{"compound": "scheelite-type SrMoO4", "space_group": "I41/a", "system": "(001) surface", "method": "r2SCAN+rVV10", "surface formation energy [J/m^2]": 0.67}
{"compound": "Ta3S2", "space_group": "I4/mmm", "system": "(110) surface", "method": "r2SCAN+D4", "surface formation energy [J/m^2]": 1.46}
{"compound": "MgH2", "space_group": "Pbca", "system": "(011) face", "method": "r²SCAN", "surface formation energy [J/m^2]": 0.58}
{"compound": "MgB2C2", "space_group": "I4/mcm", "system": "(001) surface", "method": "r²SCAN", "remark": "may be polar", "surface formation energy [J/m^2]": 1.63}
{"compound": "Cs3Y3HgCd2Se9", "space_group": "Cmcm", "system": "(130) face", "method": "r2SCAN+rVV10", "surface formation energy [J/m^2]": 0.41}
{"compound": "Ruddlesden-Popper Ba3Zr2S7", "space_group": "I4/mmm", "system": "(101) face", "method": "r²SCAN", "surface formation energy [J/m^2]": 0.52}
{"compound": "SrTaO2N", "space_group": "P4/mmm", "system": "(201) face", "method": "r2SCAN+rVV10", "surface formation energy [J/m^2]": 1.35}
{"compound": "Zr7Pt10", "space_group": "Cmce", "system": "(311) face", "method": "r²SCAN", "surface formation energy [J/m^2]": 2.02}
{"compound": "LaGaBi2", "space_group": "P6/mmm", "system": "(10-10) face", "method": "r2SCAN+rVV10", "surface formation energy [J/m^2]": 0.97}
{"compound": "Hf3ZrN", "space_group": "P2/m", "system": "(11-2) face", "method": "r2SCAN+rVV10", "surface formation energy [J/m^2]": 2.22}
{"compound": "BiAl(BO3)2", "space_group": "C2", "system": "(22-1) surface", "method": "r2SCAN+rVV10", "surface formation energy [J/m^2]": 1.04}
{"compound": "GaSbO4", "space_group": "Cmmm", "system": "(010) face", "method": "GGA-PBEsol", "surface formation energy [J/m^2]": 0.53}